First-principles data

r²SCAN+U gives CuPtWO6 in Pc a net magnetization of 0.00 μB per atom.

r²SCAN+rVV10 predicts that K4Pu3ZrSe8 in R-3m, No. 166 has a net magnetization of 1.00 μB per atom.

r²SCAN+rVV10 predicts that C28H30MnN4O8 in P-1 has a net magnetization of 0.07 μB per atom.

DFT (r2SCAN) predicts that Ta4FeNi in P4/mcc, No. 124 has a net magnetization of 0.13 μB per atom.

r²SCAN+rVV10 predicts that Rb2PuI4Br2 in C2/m, No. 12 has a net magnetization of 0.00 μB per atom.

r²SCAN+U gives TlSr4Fe2O9 in Fmm2, No. 42 a net magnetization of 0.00 μB per atom.

DFT (r2SCAN) gives VMoRuPt in Pmmm, No. 47 a net magnetization of 0.00 μB per atom.

DFT (r2SCAN) predicts that Sc3In5 in Cmmm, No. 65 has a net magnetization of 0.00 μB per atom.

DFT (r2SCAN) gives YSc2PdO in P4/mmm a net magnetization of 0.13 μB per atom.

DFT (r2SCAN) predicts that Mo3FeB3 in Cmcm, No. 63 has a net magnetization of 0.24 μB per atom.

r²SCAN+rVV10 predicts that AuIrF6 in P-1 has a net magnetization of 0.25 μB per atom.

DFT (r2SCAN) predicts that NiFe2Se4 in C2/m, No. 12 has a net magnetization of 0.66 μB per atom.

DFT (r2SCAN) gives Y3CuZn in Cmcm, No. 63 a net magnetization of 0.00 μB per atom.

r²SCAN+U predicts that NaLi2MnO4 in Pmn21, No. 31 has a net magnetization of 0.25 μB per atom.

DFT (r2SCAN) gives Ca2AlTiO6 in C2/m, No. 12 a net magnetization of 0.10 μB per atom.

r²SCAN+U+rVV10 gives CsCaMnCl5 in C2/c, No. 15 a net magnetization of 0.62 μB per atom.